First-principles data

| crystal | case | functional | remark | result |
|---|---|---|---|---|
| HfCp2Me2 adsorbed on α-cristobalite SiO2(101) with 2.4 OSiMe3 and 2.4 OH per nm² | not dissociated, surface concentration 0.61E14 cm-2 | r2SCAN+rVV10 | one of several forms of this termination | deformation energy of the surface 0.01 eV; E_def(adsorbate) 0.00 eV; ΔE_int of the deformed adsorbate and slab -0.55 eV; nonlocal correlation contribution to the adsorption energy (dispersion) -0.39 eV |
| amorphous InGaZnO4 | O atom (bonded to 2 In and 1 Ga; 3.50 Å from the defect) at interstitial H (charge -1; as a hydroxyl; nearest metals Zn at 2.3 Å, Ga at 2.3 Å, Ga at 2.5 Å, Ga at 2.6 Å and Zn at 2.9 Å) | LAK on r2SCAN geometries | such values missed their lab check; a learned potential made the glass; it may ionize in a larger cell; metals trap two of the electrons, and in HSE06 such forms are almost never as stable as charge +1 | nuclear quadrupole coupling constant C_Q of ¹⁷O 3.93 MHz |
| reaction Ru(dmbd)(CO)3* + O* → Ru(CH3C(CH)C(CH2)CH3)(CO)3* + OH* on Ru(0001) precovered with 7.5 O per nm² | 1.59 nm² cell, dmbd: 2,3-dimethylbutadiene | rev-vdW-DF2 | - | d(C–H) at the transition state for the bond being cleaved 1.35 Å; H-O separation at the saddle point for the nascent bond 1.29 Å; magnitude of the imaginary frequency at the transition state in the rigid-slab approximation 1378 1/cm; transition-state net Bader charge of the adsorbate -1.15 e; ΔZPE‡ (forward) -0.14 eV |